non-crystalline Al2O3 layer over a non-crystalline InGaZn4O7 underlayer, Zn atom (bonded to 3 O at 1.98 to 2.12 Å and 1 C at 2.00 Å; bonded to the added C; 3.6 Å into the amorphous InGaZn4O7 from the interface) at C on O's site with added H (charge -1; 1.6 Å into the amorphous InGaZn4O7 from the interface) in a stack by PBEsol ΔSCF on HSE06 geometries (remark: atoms' shifts narrowly missed their lab check; one small model of the interface; a lower structure may be missing) => change in the same atom's Zn 2p binding energy on introducing the defect -0.40 eV, initial-state component of the Zn 2p CLS vs. the same atom in the defect-free cell -0.03 eV, final-state component of the Zn 2p CLS vs. the same atom in the defect-free cell -0.37 eV
gas-phase dissociative ionization e⁻ + Se(OH)(OMe) → Se(OH) + OCH3⁺ (rearranged) + 2 e⁻ by ωB97M-V//ωB97X-D3(BJ) (remark: not checked against measurements) => Eth (thermochemical, 0 K) 9.53 eV
clean Ru(0001) surface, reaction Hf(OtBu)4 → Hf(OtBu)3* + OtBu* (Hf(OtBu)4 = tetrakis(tert-butoxo)hafnium) at a full inhibitor layer of acetic acid (bound by AcOH → C2H3O2* + ½ H2; 7.6 per nm²), 1.57 nm² supercell by r2SCAN+rVV10 (remark: not checked against measurements; a surface atom is drawn up, over an unknown barrier; from a constrained structure, not a true saddle; the inhibitors move aside, over an unknown barrier) => energy of the transition state with respect to the separated reactants 6.66 eV, transition-state energy relative to the adsorbed state 7.41 eV, shift of the transition-state energy by the inhibitor, inhibited less uninhibited surface, each at its best site 9.10 eV
gas-phase ligand exchange Ru(CH3)Cp(CO)2 + SiH2Cl2 → RuCpCl(CO)2 + SiH2ClCH3 by PBE0-D3(BJ)//ωB97X-D3(BJ) (remark: not checked against measurements; part of the path wasn't followed, so the barrier may be higher) => H(TS) − H(separated reactants) at 298 K on the singlet (S = 0) surface 131.8 kJ mol⁻¹